formula, system, method, remark, result
unmodified platinum (111), "ordered monolayer of the alkyne C8H6 (R-C≡CH → RCC* + ½ H2, R = phenyl), coverage 3.75 molecules nm⁻², 1 per surface cell", rev-vdW-DF2, this kind of calculation missed its lab check; such changes were mostly too negative, work function difference (coated minus uncoated) -2.43 eV
unmodified nickel (111), "ordered monolayer of the thiol C6HF5S (R-SH → RS* + ½ H2, R = pentafluorophenyl), coverage 2.75 molecules nm⁻², 1 per surface cell", rev-vdW-DF2, this kind of calculation missed its lab check; such changes were mostly too negative; a lower structure may have been missed, work function difference (coated minus uncoated) -0.33 eV
bare Al(111), "ordered monolayer of the alcohol C8H18O (R-OH → RO* + ½ H2, R = octyl), 4.84 molecules per nm², 1 per cell", optB88-vdW on rev-vdW-DF2 geometries, this kind of calculation missed its lab check; such changes were mostly too negative; noisy by about 0.05 eV; a thicker slab binds a little more weakly, work function difference (coated minus uncoated) -2.22 eV
unmodified rhodium (111), "ordered monolayer of the sulfonic acid C18H38O3S (R-SO3H → RSO3* + ½ H2, R = octadecyl), coverage 4.02 molecules nm⁻², 1 per surface cell", BEEF-vdW on rev-vdW-DF2 geometries, this kind of calculation missed its lab check; such changes were mostly too negative, work function difference (coated minus uncoated) -2.43 eV
"bare tetragonal SrTiO3(001), TiO2-ended", "ordered monolayer of the sulfonic acid C6H6O3S (R-SO3H → RSO3* + H*, R = phenyl, H* on a surface anion), coverage 3.3 molecules nm⁻², 1 per surface cell", BEEF-vdW on rev-vdW-DF2 geometries, this kind of calculation missed its lab check; such changes were mostly too negative, "work function change upon coating (vacuum level shift, no band bending) -0.97 eV"
"hydroxylated rutile SnO2(110), with 4.7 terminal OH and 4.7 bridging OH per nm²", "ordered monolayer of the silanetriol C12H28O3Si (O-H* + R-Si(OH)3 → O-Si(OH)2R* + H2O, R = dodecyl), coverage 3.11 molecules nm⁻², 2 per surface cell", optB88-vdW on rev-vdW-DF2 geometries, this kind of calculation missed its lab check; sensitive to the slab's thickness; such changes were mostly too negative; the silanes aren't cross-linked, "work function change upon coating (vacuum level shift, no band bending) 0.22 eV"
unmodified iridium (111), "ordered monolayer of the phosphonic acid C18H39O3P (R-PO(OH)2 → RPO3* + H2, R = octadecyl), coverage 5.24 molecules nm⁻², 1 per surface cell", rev-vdW-DF2, this kind of calculation missed its lab check; such changes were mostly too negative, work function difference (coated minus uncoated) -2.06 eV
bare Ta(110), "ordered monolayer of the sulfonic acid C18H38O3S (R-SO3H → RSO3* + ½ H2, R = octadecyl), 5.21 molecules per nm², 2 per cell", r2SCAN+rVV10 on rev-vdW-DF2 geometries, this kind of calculation missed its lab check; such changes were mostly too negative, work function difference (coated minus uncoated) -3.32 eV
uncoated GaN(10-10) substrate, "ordered monolayer of the thiol C6H6S (R-SH → RS* + H*, R = phenyl, H* on a surface anion), coverage 2.43 molecules nm⁻², 2 per surface cell", rev-vdW-DF2, this kind of calculation missed its lab check; such changes were mostly too negative, "work function change upon coating (vacuum level shift, no band bending) -0.68 eV"
clean wz-ZnO(10-10) surface, "ordered monolayer of the amine C6H7N (R-NH2 → RNH2*, R = phenyl), coverage 2.98 molecules nm⁻², 1 per surface cell", BEEF-vdW on rev-vdW-DF2 geometries, this kind of calculation missed its lab check; such changes were mostly too negative, "work function change upon coating (vacuum level shift, no band bending) -1.47 eV"
uncoated RuAl(110) substrate, "ordered monolayer of the carboxylic acid C13H26O2 (R-COOH → RCOO* + ½ H2, R = dodecyl), coverage 3.19 molecules nm⁻², 2 per surface cell", r2SCAN+rVV10 on rev-vdW-DF2 geometries, this kind of calculation missed its lab check; r2SCAN+rVV10's magnetism here may be an artefact; such changes were mostly too negative, work function difference (coated minus uncoated) -1.10 eV
bare MgO(100), "ordered monolayer of the carboxylic acid C5H10O2 (R-COOH → RCOO* + H*, R = butyl, H* on a surface anion), 4.55 molecules per nm², 2 per cell", BEEF-vdW on rev-vdW-DF2 geometries, this kind of calculation missed its lab check; such changes were mostly too negative, "work function change upon coating (vacuum level shift, no band bending) 0.92 eV"